DFT results

When Ga2Al2InSb5 (space group Cc) is calculated with r2SCAN meta-GGA, the directionally averaged hole effective mass (harmonic mean) is 0.127 m_0 and the energy relative to the ordered Imm2 structure is -0.856 meV per atom.

When MgZn3Po4 (space group P-43m) is calculated with TASK, the directionally averaged hole effective mass (harmonic mean) is 0.176 m_0.

We ran MGGAC on MgHgBeS3 (space group Imm2) and found that its directionally averaged hole effective mass (harmonic mean) is 0.644 m_0.

We ran DFT (PBEsol) on BSiPN4 (space group R3) and found that its directionally averaged hole effective mass (harmonic mean) is 1.144 m_0.

We ran r2SCAN meta-GGA on PbNaSeF (space group P4/nmm) (remark: doubtful) and found that its directionally averaged hole effective mass (harmonic mean) is 0.763 m_0.

We ran DFT (PBEsol) on Mg2SeS (space group Pmc2_1) (remark: doubtful) and found that its directionally averaged hole effective mass (harmonic mean) is 0.655 m_0.

When Ir5Ta4P5 (space group I-4) (under 4 GPa pressure) is calculated with DFT (PBEsol), the directionally averaged hole effective mass (harmonic mean) is 2.165 m_0.

We ran r2SCAN+D3(BJ) on C3H8ClNO4 (space group P2_1/c) (remark: doubtful) and found that its directionally averaged hole effective mass (harmonic mean) is 5.225 m_0.

We ran HLE17 on C10H14O4Pt (space group P-1) (remark: doubtful) and found that its directionally averaged hole effective mass (harmonic mean) is 3.056 m_0.

When InGa4As4Sb (space group Cm) is calculated with r2SCAN meta-GGA, the directionally averaged hole effective mass (harmonic mean) is 0.070 m_0.

We ran HSE06+D3(BJ) on C14H6Br2O2 (space group P-1) (remark: doubtful) and found that its directionally averaged hole effective mass (harmonic mean) is 5.962 m_0.

When AlGa7Te2Se6 (space group P3m1) (uniaxial ε_[1-100] = +2%, ε_⊥ = 0) is calculated with AK13, the directionally averaged hole effective mass (harmonic mean) is 0.670 m_0.